{"compound": "SrMnSbF", "space_group": "No. 129", "system": "Sr 3d core-level photoemission, reference: strontium, in space group 225", "method": "DFT (r2SCAN)", "E_B referred to the valence-band maximum (VBM) [eV]": 134.13, "core-electron binding energy shift (ΔCEBE) [eV]": -0.07, "initial-state contribution to the core-level shift [eV]": -1.27, "core-level shift due to final-state effects [eV]": 1.20}
{"compound": "monoclinic V2O3", "system": "V 2p3/2 core-level photoemission", "method": "r2SCAN+U", "E_B referred to the valence-band maximum (VBM) [eV]": 514.55}
{"compound": "Ag2CdSiTeSe3", "space_group": "No. 8", "system": "electron carriers", "method": "HSE06 + spin-orbit coupling", "maximum PF/τ at 900 K with a Seebeck coefficient of at least 100 μV/K in magnitude [×10¹⁰ W/(m K² s)]": 7.3}
{"compound": "Lu6WO12", "space_group": "No. 148", "method": "DFT (r2SCAN)", "phonon-induced slope of E_g(T) at 300 K without thermal expansion [meV/K]": -1.24, "constant-volume zero-point band-gap renormalisation [meV]": -845, "electron-phonon renormalization of the band gap at 300 K (fixed lattice) [meV]": -1079}
{"compound": "MgGaAlTe2Se2", "space_group": "No. 5", "method": "r2SCAN+rVV10 and r2SCAN", "largest longitudinal component of the piezoelectric stress tensor in any direction [C/m²]": 0.16, "longitudinal piezoelectric d constant maximised over direction [pC/N]": 2.8, "maximum shear piezoelectric coefficient d [pC/N]": 6.5, "absolute hydrostatic piezoelectric constant d_h [pC/N]": 0.2, "highest longitudinal piezoelectric coefficient g [mV m/N]": 36.3, "square of the maximum thickness-mode electromechanical coupling factor [%]": 0.4}
{"compound": "Ba2GaAsO", "space_group": "No. 11", "system": "temperature: 300 K", "method": "r2SCAN+rVV10", "median heat-carrier MFP [nm]": 13, "median group speed of heat-conducting phonon modes [km s⁻¹]": 1.8, "median phonon lifetime (heat-carrying modes) [ps]": 6.3}
{"compound": "CrB-type ThPt", "method": "PBEsol + spin-orbit coupling", "phonon cutoff energy [meV]": 17}
{"compound": "MgCo2F6", "space_group": "No. 146", "method": "r2SCAN+U and PBEsol+U", "largest squared electromechanical coupling factor for thickness-shear vibration [%]": 0.5, "thin-film piezo coefficient e31f (max.) [C/m²]": 0.16, "energy harvesting figure of merit in the optimum orientation [GPa]": 0.56}
{"compound": "Sr3Te2S", "space_group": "P-3m1", "method": "r2SCAN+rVV10", "remark": "without LO-TO splitting", "top zone-centre optical mode [cm⁻¹]": 213}
{"compound": "Sr3Mn2O7", "space_group": "I4/mmm", "method": "r2SCAN+U", "√⟨u_c²⟩ of Sr at 298 K [Å]": 0.064, "rms displacement of Sr perpendicular to c at 298 K [Å]": 0.070, "√⟨u_c²⟩ of Mn at 298 K [Å]": 0.053, "rms displacement of Mn perpendicular to c at 298 K [Å]": 0.050, "√⟨u_c²⟩ of O at 298 K [Å]": 0.078, "rms displacement of O perpendicular to c at 298 K [Å]": 0.078}
{"compound": "BiNi2BP2O10", "space_group": "P21/m", "system": "at 300 K", "method": "r2SCAN+U", "lattice thermal conductivity κ_L of an individual 100 nm crystallite along the a axis [W m-1 K-1]": 2.1, "b-axis lattice thermal conductivity of a single 100 nm grain [W m-1 K-1]": 2.0, "single-grain lattice thermal conductivity κ_l (c axis, 100 nm grain) [W m-1 K-1]": 2.4}
{"compound": "Cd2SnSiAs4", "space_group": "I-4", "system": "holes", "method": "r2SCAN + spin-orbit coupling", "remark": "The undoped crystal's own electrons and holes change the coefficient by 10 μV/K or more up to 10¹⁸ per cm³ at 600 K and up to 10¹⁹ at 900 K, and the second set's often at heavier doping and lower temperature too. Those values hang on the gap, and on giving electrons and holes the same relaxation time. r2SCAN usually makes a gap too narrow. HSE06 gives these bands a gap of 0.89 eV", "S (300 K, doping 1e+18 cm⁻³) [uV/K]": 451, "S (300 K, doping 1e+19 cm⁻³) [uV/K]": 268, "S (300 K, doping 1e+20 cm⁻³) [uV/K]": 129, "S (300 K, doping 1e+21 cm⁻³) [uV/K]": 47}